DFT results

NbPt5Pd2 (I4/mmm, tetragonal), cell parameters taken from NbPt5Cu2 by DFT-LDA -> density of states N(E) averaged over approximately E_F ± 0.2 eV 0.846 states/eV per atom
ZrAgGe (P4/nmm, tetragonal) by DFT (PBEsol) -> density of states N(E) averaged over approximately E_F ± 0.2 eV 0.379 states/eV per atom
V2Si (I4/mmm, tetragonal) by DFT-LDA -> density of states N(E) averaged over approximately E_F ± 0.2 eV 0.611 states/eV per atom, mean Fermi speed 3.243 10⁵ m/s
TiPt2S2Se4 (P-3m1, trigonal) by MS0 -> density of states N(E) averaged over approximately E_F ± 0.2 eV 0.231 states/eV per atom
CoPtMn2 (I-4m2, tetragonal) by HSE12 (remark: doubtful: the run may have ended in a false, metastable or unconverged electronic or spin state) -> density of states N(E) averaged over approximately E_F ± 0.2 eV 0.485 states/eV per atom, degree of spin polarisation around E_F -58.85 %
Zr2Ti2C3N (R-3m) by DFT (PBEsol) -> density of states N(E) averaged over approximately E_F ± 0.2 eV 0.245 states/eV per atom
alpha′-Ag3In, +1.2% strain applied along the [111] axis by DFT (PBEsol) -> density of states N(E) averaged over approximately E_F ± 0.2 eV 0.290 states/eV per atom, mean Fermi speed 12.56 10⁵ m/s, strain-induced change in total energy 1.047 meV per atom, σ (uniaxial, tension positive) 1.495 GPa
CrCoPt2 (P4/mmm) by DFT-LDA (remark: doubtful) -> density of states N(E) averaged over approximately E_F ± 0.2 eV 1.012 states/eV per atom, mean Fermi speed 3.008 10⁵ m/s, degree of spin polarisation around E_F 84.54 %, maximum spin magnetic moment on a single atom 2.283 Bohr magnetons